First-principles data

| crystal | space group | system | theory | remark | result |
|---|---|---|---|---|---|
| Fe2PtPdNi2 | P4/mmm | - | DFT (LDA) | - | density of states N(E) averaged over approximately EF ± 0.2 eV 1.167 states/eV per atom; spin polarisation near the Fermi level -62.30 %; largest single-site spin moment (m_max) 2.779 μ_B |
| Sr2Sb2Te | I4/mmm, #139 | (1 0 0)-oriented surface, 6.4 Å film | DFT-PBEsol | doubtful | density of states N(E) averaged over approximately EF ± 0.2 eV 0.516 states/eV per atom |
| VCrB2 | Amm2, #38 | - | hybrid DFT (HSE06) | - | density of states N(E) averaged over approximately EF ± 0.4 eV 0.359 states/eV per atom |
| AgZn3InS5 | P1 | Sb substituting for S (site 2 of 10), 1 in 20 | DFT-PBEsol | - | substitution energy E_sub 2.7 eV |
| Sc3CuZnCd2Si2 | Amm2, #38 | - | MS2 | doubtful: it includes the strain energy of another functional's geometry | enthalpy of mixing ΔH_mix from the P-62m end members Sc3CuZn3Si2 and Sc3CuCd3Si2 4.042 meV/atom |
| Mg4Cu5Zn | P4/mmm, #123 | (1 1 0)-oriented surface, 4.4 Å film | HSEsol | - | calculated bandgap energy 0.0 eV |
| Ca2Ag | - | (10-10)-oriented film, about 7 Å thick, with Mg for the outermost Ca | optB86b-vdW | - | density of states N(E) averaged over approximately EF ± 0.2 eV 0.737 states/eV per atom |
| AcCN2F | P21/m, #11 | (0 1 0)-oriented surface, 8.2 Å film | DFT (r2SCAN) | - | valence band maximum below the vacuum level 4.8 eV |
| MgPd2Zn | I4/mmm | neutral Pd-on-Zn antisite, 32-atom cell, from the pure elements | PET-OMAD-S (machine-learned potential) | - | defect formation energy 0.5 eV |
| Ca3PdCu | P21/m, #11 | (0 1 0)-oriented surface, 6.3 Å film | DFT-PBEsol | - | density of states N(E) averaged over approximately EF ± 0.2 eV 0.631 states/eV per atom |
| LuY2Fe6Co3 | R-3m | - | SevenNet-0 (machine-learned potential) | - | single-crystal elastic constant C44 36.19 GPa; highest zone-center phonon frequency of the computed cell 282.2 cm^-1; enthalpy of mixing ΔH_mix from the R-3m end members LuY2Fe9 and LuY2Co9 -1.411 meV/atom; Voigt-Reuss-Hill Poisson ratio ν_VRH 0.339; polycrystalline longitudinal sound velocity 4.220 km/s; shear sound speed (polycrystalline) 2.081 km/s |
| CaTaGe | P4/nmm, #129 | (1 0 1)-oriented surface, 10.8 Å film | r²SCAN+SOC | doubtful: it includes the strain energy of another functional's geometry | surface energy 1.7 J/m2 |
| SnZnGe2O6 | R3 | neutral O vacancy (2-fold site), 40-atom cell | DFT-PBEsol | - | density of states N(E) averaged over approximately EF ± 0.4 eV 0.043 states/eV per atom |
| SnMoSe3Te | Pm, #6 | nanosheet, 1 layer | rev-vdW-DF2 | - | density of states N(E) averaged over approximately EF ± 0.2 eV 0.437 states/eV per atom |
| PtBr2I2 | Cmmm, #65 | Se at the I position, 1 in 10 | r²SCAN+D3(BJ) | - | total spin magnetic moment of the cell 1 μ_B; largest single-site spin moment (m_max) 0.559 μ_B |
| HgZn7S7Te | Pm, #6 | Cl at the S position (site 4 of 7), 7.14% Cl | hybrid DFT (HSE06) | - | calculated largest gap near EF 1.133 eV; calculated highest occupied to lowest unoccupied eigenvalue gap 0.000 eV |